Calculated properties

amorphous SiO2 with 4.1 OH per nm², carrying the product of O-H* + Mo(NtBu)2(NMe2)2 → O-Mo(NtBu)2(NMe2)* + HNMe2, H2 adsorbed, 1.45 nm² cell / transition-state theory on ωB97M-V//r2SCAN+rVV10 (remark: not checked against measurements; one patch of a glass that a learned potential made; the slab has a lower form) / lg(k_des/s⁻¹), molecular desorption, T = 150 °C 12.6 / lg(k_des/s⁻¹), molecular desorption, T = 250 °C 12.6 / lg(k_des/s⁻¹), molecular desorption, T = 350 °C 12.6 / lg(k_des/s⁻¹), molecular desorption, T = 450 °C 12.5